With HSE, we obtain for a nitrogen-on-boron antisite defect adjacent to beryllium on the boron site in hexagonal BN (at the measured lattice, charge 0, spin 1/2, about Cs symmetry, nucleus: B with 3 N at 1.43 to 1.46 Å, 2.48 Å from the atom with the most spin) a quadrupole coupling eQVzz/h of ¹¹B of 3.38 MHz, a field-gradient asymmetry η of 0.23, a net spin on the atom (in its Voronoi cell) of 0.033 electrons and a net p spin on the atom (in its PAW sphere) of 0.012 electrons.